Computed values

Within r²SCAN, tetragonal MgGaAlTe4 (space group I-4) is found to have an electronic permittivity by r2SCAN of 6.94.

Within r²SCAN, Hf3GeO8 (space group I-42m) is found to have an electronic permittivity by r2SCAN of 4.52.